[harmonic transition-state theory on RPBE//rev-vdW-DF2] reaction Rh(EtCp)(CO)2* → Rh(EtCp)(CO)* + CO* on Rh(111) precovered with 7.6 CO per nm², 1.57 nm² cell (remark: any barrier to entering the layer is left out; may be too fast, as any rise to the separated fragments isn't counted): log10 of the reactive uptake coefficient at 300 °C, excluding site blocking by the layer = -6.5
[harmonic transition-state theory on r2SCAN+rVV10//rev-vdW-DF2] dissociation of adsorbed HCHO into adsorbed CH₂ and O on C₆H₆-precovered Mo(110) (1.7 C₆H₆ per nm²), 1.75 nm² cell (remark: the same calculation in rev-vdW-DF2 missed its lab check on clean surfaces' barriers; any barrier to entering the layer is left out): log10 of the reactive uptake coefficient at 300 °C, excluding site blocking by the layer = 0.0
[harmonic transition-state theory on r2SCAN+rVV10//rev-vdW-DF2] surface reaction SiH₃CH₃* → SiH₂CH₃* + H* on silicon-terminated CoSi₂(111) precovered with 3.6 CO/nm², 1.12 nm² cell (remark: the same calculation in rev-vdW-DF2 missed its lab check on clean surfaces' barriers; any barrier to entering the layer is left out): log10 of the reactive uptake coefficient at 300 °C, excluding site blocking by the layer = -4.1
[harmonic transition-state theory on rev-vdW-DF2] dissociation of adsorbed CH₃OH into adsorbed CH₃O and H on Ir(211) at an EtCp precoverage of 1.6 nm⁻², 1.82 nm² cell (remark: this method missed its lab check on clean surfaces' barriers; any barrier to entering the layer is left out): log10 of the reactive uptake coefficient at 300 °C, excluding site blocking by the layer = -0.1
[harmonic transition-state theory on RPBE//rev-vdW-DF2] adsorbed CuCl splitting into Cu* and Cl* on the Al-terminated θ-CuAl₂ (001) facet precovered with 5.5 Cu per nm², 1.46 nm² cell (remark: the layer has a lower arrangement that the search missed; the surface itself rearranges; the layer rearranges into a lower form than its reference; a lower path, on which other bonds change too, may exist): log10 γ at 300 °C, γ = reaction probability per gas-surface collision = 0.0
[harmonic transition-state theory on rev-vdW-DF2] the reaction Ru(acac)2(CO)2* → Ru(CH3C(O)CHC(CH2)O)(acac)(CO)2* + H* on Ru(0001) precovered with 7.5 O per nm², 1.59 nm² cell, acac: acetylacetonate (remark: this method missed its lab check on clean surfaces' barriers; any barrier to entering the layer is left out; may be too fast, as any rise to the separated fragments isn't counted): log10 of the reactive uptake coefficient at 300 °C, excluding site blocking by the layer = 0.0
[harmonic transition-state theory on optB88-vdW//rev-vdW-DF2] dissociation of adsorbed SiH₃N(CH₃)₂ into SiH₂N(CH₃)₂* and H* on Si-terminated WSi₂(112) (tetragonal phase) bearing 9.6 CO per nm², 1.24 nm² cell (remark: the same calculation in rev-vdW-DF2 missed its lab check on clean surfaces' barriers; the layer has a lower arrangement that the search missed; the barrier may be far too high, as the path may not begin at the reactant's lowest pose; the saddle has no imaginary mode on a rigid slab; the surface itself rearranges; counts from the reactant's rearranged layer; the search may have missed a lower arrangement of the layer; may include a further rebuilding of the surface; the layer is metastable; any barrier to entering the layer is left out; may be too fast, as any rise to the separated fragments isn't counted): log10 of the reactive uptake coefficient at 300 °C, excluding site blocking by the layer = -5.9
[harmonic transition-state theory on r2SCAN+rVV10//rev-vdW-DF2] surface reaction SiH₃Cl* → SiH₃* + Cl* on silicon-terminated NbSi₂(101̄2) precovered with 3.9 N(CH₃)₂/nm², 1.53 nm² cell (remark: the same calculation in rev-vdW-DF2 missed its lab check on clean surfaces' barriers; the layer rearranges into a higher form than its reference, and a lower one may exist; any barrier to entering the layer is left out; only an estimate, as no saddle converged): log10 of the reactive uptake coefficient at 300 °C, excluding site blocking by the layer = -2.6
[harmonic transition-state theory on optB88-vdW//rev-vdW-DF2] splitting of surface-bound AlH(CH₃)₂ into surface-bound Al(CH₃)₂ and H on the Al/Sc-terminated (111) face of Al₃Sc already carrying 8.6 adsorbed bromine atoms per square nanometer, 1.16 nm² cell (remark: the same calculation in rev-vdW-DF2 missed its lab check on clean surfaces' barriers; the saddle has no imaginary mode on a rigid slab; any barrier to entering the layer is left out): log10 of the reactive uptake coefficient at 300 °C, excluding site blocking by the layer = 0.0
[harmonic transition-state theory on optB88-vdW//rev-vdW-DF2] reaction SiH3N(CH3)2* → N(CH3)2* + SiH3* on Si-terminated MnP-type RhSi(011) (axes b < a < c) precovered with 3.8 PF3 per nm², 1.58 nm² cell (remark: the same calculation in rev-vdW-DF2 missed its lab check on clean surfaces' barriers; the barrier may be far too high, as the path may not begin at the reactant's lowest pose; only an estimate, as no saddle converged; may be too fast, as any rise to the separated fragments isn't counted): log10 of the reactive uptake coefficient at 300 °C, excluding site blocking by the layer = -2.3
[harmonic transition-state theory on optB88-vdW//rev-vdW-DF2] dissociation of adsorbed SiH₃Cl into SiH₂Cl* and H* on Si-terminated MoSi₂(112) (tetragonal phase) bearing 9.7 CO per nm², 1.24 nm² cell (remark: the same calculation in rev-vdW-DF2 missed its lab check on clean surfaces' barriers; the layer has a lower arrangement that the search missed; the surface itself rearranges; counts from the reactant's rearranged layer; the top may be too high, as its layer is in a higher form than the reactant's; may include a further rebuilding of the surface): log10 of the reactive uptake coefficient at 300 °C, excluding site blocking by the layer = -19.2
[harmonic transition-state theory on optB88-vdW//rev-vdW-DF2] the reaction SiH3CH3* → SiH2CH3* + H* on Ni/Si-terminated NiSi(111) precovered with 6.9 Cl per nm², 1.16 nm² cell (remark: the same calculation in rev-vdW-DF2 missed its lab check on clean surfaces' barriers; the saddle has no imaginary mode on a rigid slab; the surface itself rearranges; any barrier to entering the layer is left out): log10 of the reactive uptake coefficient at 300 °C, excluding site blocking by the layer = -5.9